Task: estimate the ωB97M-V//r²SCAN+rVV10 result for the reaction [C2H5O]* + Hf(MeCp)2Me(OMe) → Me* + [C2H5O]Hf(MeCp)2(OMe) (Hf(MeCp)2Me(OMe) = methoxo(methyl)bis(methylcyclopentadienyl)hafnium) at a full inhibitor layer of ethanol (bound by EtOH + OH* → C2H5O* + H2O; 5.9 per nm²) on amorphous HfO2 with 6.7 OH/nm² (1.19 nm² cell) (remark: not checked against measurements; one patch of a glass that a learned potential made).
Answer: ΔE, separated reactants → adsorbed products -0.09 eV and energy of the separated products relative to the separated reactants 0.64 eV

Q: What does transition-state theory on optB88-vdW//r²SCAN+rVV10 give for tetrakis(ethylmethylamido)hafnium adsorbed on TiN(111) capped with a complete NH layer in place of the next N layer (1.47 nm² cell) (remark: not checked against measurements)?
A: The Arrhenius activation energy Ea,des for desorption of the intact molecule, T = 250 °C is 1.07 eV, the log10 of the molecular desorption rate constant in s⁻¹ at 150 °C is 7.0, the log10 of the molecular desorption rate constant in s⁻¹ at 250 °C is 9.5, the log10 of the molecular desorption rate constant in s⁻¹ at 350 °C is 11.1 and the log10 of the molecular desorption rate constant in s⁻¹ at 450 °C is 12.3.

Task: estimate the transition-state theory on r²SCAN+rVV10 result for the reaction [C4H9S]* + SiH3(NSi2H6) → NSi2H6* + [C4H9S]SiH3 at a full inhibitor layer of butanethiol (bound by BuSH → C4H9S* + ½ H2; 6.1 per nm²), less one molecule per cell, on bare W(110) (1.48 nm² cell, gas at 10 Pa) (remark: not checked against measurements; from a constrained structure, not a true saddle; the reference layer relaxed to a lower form; the top may be a constrained point on the way into the layer; with estimated vibrations).
Answer: log10 A (s⁻¹), reaction from the adsorbed state, 250 °C 12.1 and log10[k(250 °C)/s⁻¹] for the adsorbed precursor state reacting -1.1

Task: estimate the optB88-vdW//r²SCAN+rVV10 result for the reaction Ru(tmm)(CO)3 → Ru(tmm)(CO)2* + CO (Ru(tmm)(CO)3 = tricarbonyl(trimethylenemethane)ruthenium) at a full inhibitor layer of butanethiol (bound by BuSH → C4H9S* + H*; 0.7 per nm²) on amorphous SiO2 after drying, with exposed, strained Si and a free OH coverage of 1.4 per nm² (1.45 nm² cell) (remark: not checked against measurements; one patch of a glass that a learned potential made; the slab has a lower form).
Answer: ΔE, separated reactants → adsorbed products 0.62 eV and energy of the separated products relative to the separated reactants 0.90 eV